DFT results

tin(IV) sulfide (I-42d), (1 1 0) slab, thickness t = 10.2 Å / DFT (PBEsol) / surface formation energy 0.59 J/m^2
hcp technetium (P63/mmc), (10-10) slab, thickness t = 11.8 Å / rev-vdW-DF2 / vacuum work function 4.77 eV [experimental value: Tc (P63/mmc): work function = 4.88 eV (polycrystal)]
alpha-magnesium hydride, (1 0 0) slab, thickness t = 15.6 Å / HSE06 hybrid DFT / valence band maximum below the vacuum level 6.81 eV
nickel monosilicide, (001)-cut slab, around 8 angstroms thick, outermost silicon swapped out for aluminum / rev-vdW-DF2 / vacuum work function 4.20 eV
cobalt monosilicide, (001)-cut slab, ≈9-Å-thick layer / DFT (PBEsol) / a-axis lattice constant 4.385 Å / b-axis length 4.385 Å / average nearest-neighbor distance 2.287 Å / thickness t measured between outermost atomic centres 7.285 Å
lithia (Fm-3m), (1 1 1) slab, thickness t = 10.7 Å / DFT (PBE) / surface formation energy 0.53 J/m^2
BiSbTe3 (P21/m), 2D sheet, N = 2 layers / HSE06@PBE / theoretical minimum direct band gap 0.734 eV
GaBP2 (P3m1), (11-20) slab, thickness t = 8.8 Å / PET-MAD-S 1.6 (machine-learned potential) / surface formation energy 0.67 J/m^2